Simulation summary

crystal	symmetry	system	theory	remark	result
bare hexagonal La2O3(0001) surface	-	Mo atom (bonded to 6 F, and to O of the surface) of intact adsorbed MoF6, coverage 0.83 per nm²	HSE06 ΔSCF on r2SCAN+rVV10 geometries	its lab check passed, but had no case like this; partly dissociated, with a bond stretched by over 18%; its calibration, in a metal, may not carry over; at best metastable, as a reacted form is lower; a bond of the surface opens; a little less sure, as it converged slowly; functionals disagree widely; less sure for a transition metal in a compound	Mo 3d5/2 BE (vs. E_vac of the adsorbate-free surface, one-point calibration to experiment) 239.59 eV
OsAl	#221	Pd incorporated on the Os sublattice (Pd(Os)), rich limits set by the pure elements or spontaneous vacancies, ignoring other compounds	PBEsol on r2SCAN geometries	not checked against measurements	solution energy of Pd under Os-rich conditions, relative to bulk Pd -1.26 eV; solution energy of Pd under Al-rich conditions, relative to bulk Pd -1.96 eV
molybdenum	#229	(100) cleavage through a layer of substitutional Ru on Mo sites, 2.52 Ru per nm² or 1 per 4 primitive cells of the plane, neutral cell, cut between atomic planes 1.58 Å apart	r2SCAN	not checked against measurements; r2SCAN probably overstates the clean faces' magnetism	energy per unit cross-sectional area to cleave into two relaxed surfaces 6.32 J/m^2
rock-salt MgO with 1 Be for Mg in 16 formula units	-	(001) film at +1% biaxial strain, space group Cm, pseudocubic axes a ≤ b	r2SCAN+rVV10	this method missed its lab check; r2SCAN+rVV10 missed a lab check of how strain shifts anatase's soft mode	Δε_soft/ε_ion along a 0.11; soft-mode fraction of the ionic dielectric constant along b 0.11; relative weight of the soft mode in the phonon part of the permittivity (E ∥ c) 0.19